Calculated properties

compound  space group  method  E_form [eV atom⁻¹]
cubic RuCuTi2  Fm-3m  MS-B86bl  -0.41